Calculated properties

MgO6Ta2 in #60, Ti at the Ta position (TiTa)
functional: r2SCAN with HSE06 band edges
ZPL energy for electron capture by the 0 charge state: 4.58 eV
relaxation energy for electron capture in charge state 0: 1.42 eV
average phonon energy for electron capture in charge state 0: 65 meV
lower bound on the Huang–Rhys factor S for electron capture in charge state 0: 21.7
classical electron capture barrier for charge state 0: 1.77 eV
peak emission energy E_em for electron capture at charge 0 (if radiative): 3.16 eV

Mg6O8Zr in #225, Al at the Zr position (AlZr)
functional: r2SCAN with HSE06 band edges
remark: further charges may be stable; The perfect crystal gains by a distortion that a defect or a carrier set off in another calculation, so it is probably unstable at 0 K, and these numbers are for the undistorted form; Its formation energy is below zero at every Fermi level, so either the crystal takes up this defect in bulk, or a competing phase that would limit it isn't listed
ZPL energy for electron capture by the 0 charge state: 4.73 eV
relaxation energy for electron capture in charge state 0: 1.61 eV
average phonon energy for electron capture in charge state 0: 62 meV
lower bound on the Huang–Rhys factor S for electron capture in charge state 0: 25.9
classical electron capture barrier for charge state 0: 1.52 eV
peak emission energy E_em for electron capture at charge 0 (if radiative): 3.13 eV

B2S4Sr in #14, vacant B site (VB), site 4e at 0.47 0.58 0.57
functional: r2SCAN with HSE06 band edges
remark: further charges may be stable
ZPL energy for electron capture by the -2 charge state: 1.46 eV
relaxation energy for electron capture in charge state -2: 0.77 eV
average phonon energy for electron capture in charge state -2: 37 meV
lower bound on the Huang–Rhys factor S for electron capture in charge state -2: 20.9
classical electron capture barrier for charge state -2: 0.15 eV
peak emission energy E_em for electron capture at charge -2 (if radiative): 0.68 eV

CuFSrTe in #129, vacant Te site (VTe)
functional: r2SCAN with HSE06 band edges
remark: further charges may be stable
zero-phonon transition energy for hole capture by the q = -1 defect: 1.82 eV
lattice reorganization energy λ (h⁺ capture, initial q = -1): 0.53 eV
mean phonon energy E_ph for capture of a hole by the -1 charge state: 12 meV
Huang–Rhys factor S (lower bound, hole capture, q = -1): 43.8
crossing-point barrier for nonradiative multiphonon hole capture by the center in charge state -1: 0.79 eV
peak emission energy E_em for hole capture at charge -1 (if radiative): 1.29 eV